Simulation summary

gas-phase reaction Si(nBu)(OMe)3 → Si(OMe)3 + nBu / r²SCAN-D4//PBE0-D3(BJ) / bond-breaking enthalpy at 298 K 355.4 kJ/mol
gas-phase reaction AlH3(SMe2) → AlH3 + Me2S / r²SCAN-D4//PBE0-D3(BJ) (remark: this method missed its lab check) / bond-breaking enthalpy at 298 K 98.0 kJ/mol